| Crystal | Method | Remark | Result |
|---|---|---|---|
| face-centered cubic Au(111) on top of orthorhombic FeP<sub>2</sub>(001) | r²SCAN+rVV10 | - | shortest distance across 2.41 Å; interface dipole 0.337 eV |
| face-centered cubic Al(110) on top of orthorhombic La<sub>4</sub>O<sub>4</sub>Se<sub>3</sub>(100) | r²SCAN+rVV10 | this method failed a lab check: work of separation | work of separation 0.876 J/m² |
| hexagonal K<sub>3</sub>As(10-11)/cubic CrN(100) heterojunction | r²SCAN+rVV10 with HSE06 band edges | - | valence offset (film less substrate) 0.880 eV; conduction offset (film less substrate) -0.00966 eV |
| a-Zr<sub>0.8</sub>Al<sub>0.2</sub>O<sub>1.9</sub> gate dielectric on GaN | r²SCAN with hybrid band edges | a learned potential made the glass; this method failed a lab check: barrier for electrons | electron barrier 1.66 eV |
| bilayer CrOBr | r²SCAN+rVV10 | this method failed a lab check: normal stiffness | normal stiffness 47.7 GPa/nm |
| bcc Cr(100) on top of face-centered cubic Pd(100), coincidence cell 4 | r²SCAN+rVV10 | - | work of separation 3.78 J/m²; shortest distance across 2.43 Å; contact potential -1.34 eV |
| CuAu(101)–quartz-structured GeO<sub>2</sub>(0001) interface | r²SCAN+rVV10 | - | spacing 2.93 Å |
| orthorhombic PtSi(101) on top of hexagonal LaSeF(10-12), coincidence cell 2 | r²SCAN+rVV10 | this method failed a lab check: work of separation | work of separation 1.10 J/m² |
| antifluorite Ir<sub>2</sub>P(110) contact to tetragonal SnO<sub>2</sub>(110) | r²SCAN+rVV10 with HSE06 band edges | this method failed a lab check: a barrier's change between two metals on one substrate | electron barrier -0.0361 eV; hole barrier 2.89 eV |
| face-centered cubic Au(111) on top of M-GdNbO<sub>4</sub>(22-1), coincidence cell 3 | r²SCAN+rVV10 | - | shortest distance across 2.17 Å; interface dipole 0.359 eV |
| La0.5Y0.5LuO3/BaZrO3 on La0.5Y0.5LuO3(001) | a dielectric-dependent hybrid with spin–orbit coupling | - | hole barrier from the first layer into the second 0.732 eV; theoretical first layer's gap 6.42 eV; theoretical second layer's gap 5.27 eV |
| I4/mmm In(001) on Pm-3n Mo3Ga(100) | r²SCAN+rVV10 | - | work of separation 2.72 J/m²; shortest distance across 2.66 Å; contact potential -0.211 eV |